Computed values

formula & case & method & remark & ZPE correction to E_a,fwd with ordinary hydrogen (protium) [eV] & zero-point correction to the forward migration or reaction barrier for ²H [eV] & ΔE_ZPE,rev (H) [eV] & ΔE_ZPE,rev (D) [eV] & ZPE correction to ΔE_rxn with ordinary hydrogen (protium) [eV] & ZPE correction to ΔE_rxn with D in place of H [eV] \\
\hline
V_O near the SiO₂/Si(001) interface & 0.0 Å into the Si from interface 1, total charge 0, reaction: Si-Si + H2 → Si-H + H-Si & r2SCAN & one path at one site in one model; the reactants have a lower arrangement; the products have a lower arrangement; only H's modes are counted; not checked against measurements & -0.073 & -0.052 & -0.142 & -0.101 & 0.069 & 0.049 \\